When a (11-20) slab of TiSi3C4 [P3m1] (film thickness 7.8 Å) is calculated with HSE06 hybrid DFT, the computed bandgap energy is 1.53 eV.
We ran GGA-PBE on a (110) slab of B2 iron rhodium (film thickness 12.8 Å) and found that its net spin moment is 2.15 μ_B/atom.
We ran r2SCAN meta-GGA on a neutral silicon monovacancy (site 4 of 7) in ordered TaWGe0.5Si3.5 [Cm] (36-atom cell, chemical potentials of the pure elements) and found that its formation energy is 2.49 eV.
We ran PBE+D3 on a (11-20) slab of InAlZnO4 [R3m] (film thickness 4.9 Å) and found that its ionization energy is 5.76 eV.
When a (10-10) slab of wurtzite zinc monosulfide (film thickness 16.4 Å) is calculated with PET-OMAD-S (machine-learned potential), the surface energy γ is 0.46 J/m^2.
When a sheet of Sb4Se3Te3 [Cm] (2 layers) is calculated with HSE06@PBE, the computed direct band gap is 0.638 eV.
We ran DFT-LDA on a neutral arsenic monovacancy in Ga3PAsSb [P3m1] (24-atom cell, chemical potentials of the pure elements) (remark: doubtful: it includes the strain energy of another functional's geometry) and found that its formation energy is 2.80 eV.
When Sn2GeSiO8 [P2/m] is calculated with GGA-PBE, the transverse acoustic velocity v_T in polycrystalline form is 4.244 km s⁻¹ and the Θ_D (elastic) is 639.0 K.
We ran PBE+D3(BJ) on a neutral Ga-on-Te antisite (next to 1 Ga and 2 V) in GaVTe4 [P2/m] (24-atom cell, from the pure elements) and found that its formation energy is 0.92 eV.
When neutral lithium in an interstitial position in NbWS4 [P-6m2] (24-atom simulation cell) is calculated with vdW-DF-C09 (remark: doubtful), the D(E) averaged from about 0.4 eV below to about 0.4 eV above E_F is 0.286 states/eV per atom.
We ran GGA-PBEsol on HfPbSi4N8 [P1] and found that its electron effective mass m* is 0.43 mₑ.
When the (0001) surface of hcp Pd [P63/mmc] (11.4 Å film) is calculated with GGA-PBEsol, the work function is 5.43 eV. Experiment gives Pd (Fm-3m) a work function of 5 eV (polycrystal, outgassed and annealed at high temperature in high vacuum).
When HfRe2 [P63/mmc] is calculated with GGA-PBEsol, the lattice parameter a is 5.219 Å, the c-axis lattice parameter is 8.554 Å, the D_calc is 18.14 g/cm3, the nearest-neighbor distance averaged over all atoms is 2.717 Å and the closest atom–atom distance is 2.527 Å. In experiments on it, a = 5.249, c = 8.593 Å (MgZn2 type (C14)).
When a (11-20) slab of TaNbN [P3m1] (film thickness 4.6 Å) is calculated with GGA-PBEsol, the surface energy γ is 2.91 J/m^2.
When a sheet of TiVP2S6 [C2] (2 layers) is calculated with DFT-LDA (remark: doubtful), the work function is 4.41 eV.
When a (100) slab of TiMoSi2 [Pmn21] (film thickness 4.0 Å) is calculated with GGA-PBE, the work function is 4.42 eV.